DFT results

| Crystal | Space group | Functional | Remark | Result | expt. |
|---|---|---|---|---|---|
| YRe4Si2 | Cmmm | r²SCAN | - | density ρ 12.76 g/cc; energy above the convex hull of competing phases 37 meV per atom; cohesion energy 6.71 eV per atom; density of states at the Fermi level 0.64 per eV per atom | - |
| I4/mcm Nb5Si3(110) on Fm-3m GeTe(110) | - | r2SCAN+rVV10 with HSE06 band edges | this method failed a lab check: a barrier's change between two metals on one substrate | E_c − E_F at the interface 0.294 eV; E_F − E_v at the interface -0.0125 eV | - |
| Zn4TeS3 | I-42m | r²SCAN | - | r2SCAN electronic dielectric constant 6.09 | - |
| Fm-3m Ag(111) on P42/mnm SnO2(110), fit 4 | - | r2SCAN+rVV10 | this method failed a lab check: work of separation | ideal work of separation 1.27 J m-2 | - |
| MgO(100) [Fm-3m]/AgLaOS(001) [P4/nmm] junction, lattice match 2 | - | r2SCAN+rVV10 | - | minimum interfacial distance 2.38 Å | - |
| HfC/BeTe(001) interface | - | r²SCAN | - | specific interface energy γ_i 0.882 J m-2 | - |
| Ta4NiP | Cccm | r²SCAN | - | shear modulus μ 145 GPa; elastic modulus (E) 363 GPa | - |
| Sr4As2O(001) [I4/mmm] with a Rb2O(100) [Fm-3m] overlayer | - | r2SCAN+rVV10 with HSE06 band edges | - | barrier height for holes going from Rb2O to Sr4As2O -3.45 eV; barrier height for electrons going from Sr4As2O to Rb2O -2.45 eV | - |
| amorphous Ba0.7Al0.3O1.15 on 4H-SiC | - | dielectric-dependent PBE0 | a learned potential made the glass | calculated insulator band gap 4.73 eV | - |
| Mg2Zn2InNS4 | Pca2_1 | r²SCAN | - | magnetic moment 0.00 μB per atom | - |
| P21/m MoTe2(001) on P-3m1 BaMg2Sb2(0001), fit 2 | - | r2SCAN+rVV10 | this method failed a lab check: work of separation | ideal work of separation 0.419 J m-2 | - |
| TiO2(B) | C2/m | r²SCAN | - | bulk modulus B_0 199 GPa | TiO2 (rutile, P42/mnm): bulk modulus = 210 GPa |
| C49-TiSi2/GaAs(001) interface | - | r²SCAN | - | specific interface energy γ_i 0.450 J m-2 | - |
| TaS2(0001) [P6_3/mmc] on a ZnS(100) [F-43m] substrate | - | r2SCAN+rVV10 with HSE06 band edges | this method failed a lab check: a barrier's change between two metals on one substrate | E_c − E_F at the interface 3.01 eV; E_F − E_v at the interface 0.399 eV | - |
| LaZn(110) [Pm-3m]/GaN(11-20) [P6_3mc] junction | - | r2SCAN+rVV10 | - | minimum interfacial distance 2.09 Å; interface dipole potential step ΔV -1.24 eV | - |
| SrWO4(001) [I4_1/a] with a BiOI(001) [P4/nmm] overlayer | - | r2SCAN+rVV10 with HSE06 band edges | - | barrier height for holes going from BiOI to SrWO4 1.21 eV; barrier height for electrons going from SrWO4 to BiOI -2.73 eV | - |
| CaF2(111) [Fm-3m]/GeSe(100) [Pnma] junction | - | r2SCAN+rVV10 | - | ideal work of separation 0.274 J m-2; minimum interfacial distance 2.80 Å; interface dipole potential step ΔV -0.250 eV | - |
| Ta3N5(110) [Cmcm] with an InF3(01-12) [R-3c] overlayer | - | r2SCAN+rVV10 with HSE06 band edges | - | barrier height for holes going from InF3 to Ta3N5 -4.26 eV; barrier height for electrons going from Ta3N5 to InF3 -0.0524 eV | - |
| Pm-3m SrTiO3(110) on P2/c GdTaO4(001) | - | r2SCAN+rVV10 | - | ideal work of separation 1.67 J m-2; minimum interfacial distance 2.06 Å; interface dipole potential step ΔV -0.453 eV | - |
| Ti(0001) [P6_3/mmc]/BAs(111)A [F-43m] junction, lattice match 2 | - | r2SCAN+rVV10 | this method failed a lab check: work of separation | ideal work of separation 4.10 J m-2 | - |
| PtSb(10-11) [P6_3/mmc] on a LiH(100) [Fm-3m] substrate, lattice match 2 | - | r2SCAN+rVV10 with HSE06 band edges | this method failed a lab check: a barrier's change between two metals on one substrate | E_c − E_F at the interface 1.48 eV; E_F − E_v at the interface 2.49 eV | - |
| GaSb(110) [F-43m] with a NaCl(110) [Fm-3m] overlayer, lattice match 2 | - | r2SCAN+rVV10 with HSE06 band edges | - | barrier height for holes going from NaCl to GaSb -3.96 eV; barrier height for electrons going from GaSb to NaCl 2.12 eV | - |
| ThNi4Al | Cmmm | r²SCAN | - | ΔH_f -0.52 eV per atom | - |
| ThRh3(110) [Pm-3m]/BaO(100) [Fm-3m] junction, lattice match 2 | - | r2SCAN+rVV10 | - | minimum interfacial distance 2.08 Å; interface dipole potential step ΔV 2.57 eV | - |